Simulation summary

With HISS, we obtain for nitrogen vacancy (V_N) in the vicinity of the Al2O3/Al0.25Ga0.75N(0001) interface (4.0 Å into the Al0.25Ga0.75N from interface 1, the Ga face, (0001), of Al0.25Ga0.75N against Al2O3) (remark: one site in one model; a metastable level in HSE06; the same calculation in HSE06 missed its lab check) an ε(+3/+2) − E_VBM, Al0.25Ga0.75N of 1.04 eV and an ε(+2/+1) − E_VBM, Al0.25Ga0.75N of 1.05 eV.